Computed values

## O at the Σ5 symmetric tilt grain boundary on the (210) plane with [001] tilt axis in fcc Au, most energetically favourable interstice, solute density of one atom per 0.76 nm²
r2SCAN results
remark: this method missed its lab check
solute binding energy relative to an interstitial site in bulk Au, negative if bound: -0.54 eV